DFT results

NdPt$_{2}$(111) [Fd$\bar{3}$m]/HfTe$_{2}$(0001) [P$\bar{3}$m1]; r2SCAN+rVV10; W$_{sep}$ 1.40 J m-2; smallest cross-interface atomic separation 2.57 Å; ΔΦ (film relative to the substrate) -0.684 eV